DFT results

harmonic transition-state theory on RPBE//rev-vdW-DF2 predicts that the bond scission of adsorbed SiF(CH3)2 that gives Si(CH3)2* and F* on molybdenum (110) has a log10 of the forward rate constant in s⁻¹ (200 °C) of 7.2, a log10 of the forward rate constant in s⁻¹ (300 °C) of 8.3, a log10 of the forward rate constant in s⁻¹ (400 °C) of 9.0 and a log10 of the backward rate constant in s⁻¹ (300 °C, per site at unit coverages) of 8.7.
harmonic transition-state theory on rev-vdW-DF2 gives cyclo[C(CH(CH3)2)CH(O)CHC(CH3)CHCH]_ad + O_ad → cyclo[C(CH(CH3)2)CH(O)CHC(CH2)CHCH]_ad + OH_ad on the (0001) surface of Ru (remark: this method missed its lab check on barriers) a log10 of the forward rate constant in s⁻¹ (200 °C, per site at unit coverages) of 0.8, a log10 of the forward rate constant in s⁻¹ (300 °C, per site at unit coverages) of 3.0, a log10 of the forward rate constant in s⁻¹ (400 °C, per site at unit coverages) of 4.5 and a log10 of the backward rate constant in s⁻¹ (300 °C, per site at unit coverages) of 3.6.
harmonic transition-state theory on optB88-vdW//rev-vdW-DF2 predicts that the reaction NH* + O* → OH* + N* on Si-terminated C49-TiSi2(021) (axes a < c < b) (remark: the same calculation in rev-vdW-DF2 missed its lab check on barriers; the barrier may be too low, as DFT didn't follow the whole path) has a log10 of the forward rate constant in s⁻¹ (200 °C, per site at unit coverages) of 1.3, a log10 of the forward rate constant in s⁻¹ (300 °C, per site at unit coverages) of 3.4, a log10 of the forward rate constant in s⁻¹ (400 °C, per site at unit coverages) of 4.8 and a log10 of the backward rate constant in s⁻¹ (300 °C, per site at unit coverages) of 6.4.
harmonic transition-state theory on optB88-vdW//rev-vdW-DF2 predicts that the conversion of adsorbed NH3 and adsorbed fluorine into adsorbed NH2 and adsorbed HF on Rh(211) (remark: the same calculation in rev-vdW-DF2 missed its lab check on barriers; a lower minimum lies just before the saddle) has a log10 of the forward rate constant in s⁻¹ (200 °C, per site at unit coverages) of 4.9, a log10 of the forward rate constant in s⁻¹ (300 °C, per site at unit coverages) of 6.1 and a log10 of the forward rate constant in s⁻¹ (400 °C, per site at unit coverages) of 7.0.
harmonic transition-state theory on rev-vdW-DF2 gives the bond scission of adsorbed CH3CH2OH that gives CH3CHOH* and H* on iridium (111) (remark: this method missed its lab check on barriers) a log10 of the forward rate constant in s⁻¹ (200 °C) of 7.6, a log10 of the forward rate constant in s⁻¹ (300 °C) of 8.6, a log10 of the forward rate constant in s⁻¹ (400 °C) of 9.4, a log10 of the backward rate constant in s⁻¹ (300 °C, per site at unit coverages) of 6.4 and a log10 of the reaction probability per collision from the gas (300 °C) of -1.5.
harmonic transition-state theory on RPBE//rev-vdW-DF2 gives the bond scission of adsorbed AlH3Cl that gives AlH2Cl* and H* on copper (111) a log10 of the forward rate constant in s⁻¹ (200 °C) of 12.1, a log10 of the forward rate constant in s⁻¹ (300 °C) of 12.2, a log10 of the forward rate constant in s⁻¹ (400 °C) of 12.3 and a log10 of the backward rate constant in s⁻¹ (300 °C, per site at unit coverages) of 11.6.
harmonic transition-state theory on rev-vdW-DF2 predicts that the reaction Mo(NH2)F2* → Mo(NH)F2* + H* on Mo/N-terminated β-Mo2N(001) (remark: this method missed its lab check on barriers) has a log10 of the forward rate constant in s⁻¹ (200 °C) of 2.9, a log10 of the forward rate constant in s⁻¹ (300 °C) of 4.7, a log10 of the forward rate constant in s⁻¹ (400 °C) of 6.0 and a log10 of the backward rate constant in s⁻¹ (300 °C, per site at unit coverages) of 2.0.
harmonic transition-state theory on r²SCAN+rVV10//rev-vdW-DF2 predicts that SiH2Cl* dissociation to SiHCl* + H* over Si-terminated HfSi(210) (lattice constants b < c < a) (remark: the same calculation in rev-vdW-DF2 missed its lab check on barriers) has a log10 of the forward rate constant in s⁻¹ (200 °C) of 10.4, a log10 of the forward rate constant in s⁻¹ (300 °C) of 10.9, a log10 of the forward rate constant in s⁻¹ (400 °C) of 11.2 and a log10 of the backward rate constant in s⁻¹ (300 °C, per site at unit coverages) of 10.9.